Calculated properties

At the DFT-r2SCAN level, tellurium(IV) oxide (space group Fdd2, no. 43) shows a longitudinal piezoelectric e constant maximised over direction of 1.69 C/m2, an absolute hydrostatic piezoelectric constant d_h of 23.9 pC/N, an effective g_33 along the optimum direction of 348 mV m/N, a max. coupling kt² of 35.8 %, a k²_max (thickness-shear mode) of 68.5 % and a maximum e_31,f of 2.33 C/m2.

According to r²SCAN+rVV10 and r²SCAN, SnBF5 (space group Cc, no. 9) has a longitudinal piezoelectric e constant maximised over direction of 0.65 C/m2, a longitudinal d_max of 12.5 pC/N, a highest shear-mode piezoelectric charge coefficient of 27.9 pC/N, an absolute hydrostatic piezoelectric constant d_h of 2.6 pC/N, an effective g_33 along the optimum direction of 133 mV m/N and a max. coupling kt² of 3.6 %.